| Formula | System | Functional | a_iso(¹¹B) [MHz] | ¹¹B anisotropic hyperfine constant b (A∥ = a + 2b) [MHz] | ¹¹B quadrupolar coupling constant C_Q [MHz] | Atomic spin population (Voronoi partitioning) [electrons] |
|---|---|---|---|---|---|---|
| c-BN | vacancy-H pair (V_B–H_i), charge -1, spin 1/2, about Cs symmetry, nucleus: B with 4 N at 1.53 to 1.58 Å, 1.53 Å from the atom with the most spin, mean of 2 alike | DD-PBE0 on HSE06 geometries | -17.7 | 2.90 | 0.39 | -0.005 |